DFT results

Within SevenNet-l3i5 (machine-learned potential), Pb3ZrTi2O9 (P4mm) (remark: doubtful: it relaxed to a cell whose proportions differ from the given one's by over 8%) is found to have a cell volume per atom of 14.5 A^3/atom.